First-principles data

BaPb (Cmcm), (100) surface, 7.9 Å film
functional: DFT (PBEsol)
surface energy: 0.71 J/m2

GaHg (P2<sub>1</sub>3, cubic), (0 0 1) surface plane, 11.4 Å film
functional: PET-OMat-S (machine-learned potential)
surface energy: 0.09 J/m2

W<sub>2</sub>Co<sub>2</sub>BP (Pmn2<sub>1</sub>, orthorhombic), (0 1 0) surface plane, 17.5 Å film
functional: PW91
remark: doubtful: it includes the strain energy of another functional's geometry
surface energy: 2.50 J/m2

δ-WN, (11-20) surface plane, 4.3 Å film
functional: PET-MAD-S 1.6 (machine-learned potential)
surface energy: 2.25 J/m2

MnP-type NiGe, (0 0 1) surface plane, 11.7 Å film
functional: DFT (PBEsol)
remark: doubtful: it includes the strain energy of another functional's geometry
surface energy: 1.65 J/m2

RhPtPb<sub>4</sub> (Cmme, orthorhombic), (1 1 0) surface plane, 10.1 Å film
functional: DFT (PBEsol)
remark: doubtful: it includes the strain energy of another functional's geometry
surface energy: 0.70 J/m2

TiTaSi4 (Amm2), (010) surface, 7.1 Å film
functional: PET-OMat-S (machine-learned potential)
surface energy: 1.84 J/m2

D022-TiGa<sub>3</sub> (I4/mmm, tetragonal), (1 0 0) surface plane, 7.5 Å film
functional: DFT (PBE)
remark: doubtful: it includes the strain energy of another functional's geometry
surface energy: 1.43 J/m2

TiSi (Cmmm, orthorhombic), (1 0 0) surface plane, 7.2 Å film
functional: PET-OMAD-S (machine-learned potential)
surface energy: 1.65 J/m2

α-quartz SiO<sub>2</sub> (P3<sub>1</sub>21, trigonal), (0001) surface plane, 12.7 Å film
functional: r2SCAN meta-GGA
remark: doubtful: it includes the strain energy of another functional's geometry
surface energy: 2.57 J/m2
observed: SiO2 (quartz, P3121): mean surface energy 0.78 J/m² (powder)

L12 MnNi<sub>3</sub> (Pm-3m, cubic), (1 1 1) surface plane, 6.1 Å film
functional: DFT (PBEsol)
surface energy: 2.43 J/m2

Ni, (0 0 1) surface plane, 5.2 Å film
functional: DFT (PBEsol)
surface energy: 2.67 J/m2
observed: Ni (Fm-3m): mean surface energy 1.9 J/m² (solid-vapour, near melting point)